W8SiC3 [R-3m] | r2SCAN meta-GGA | near-Fermi-level density of states (DOS, window half-width ≈ 0.4 eV) 0.570 states/eV per atom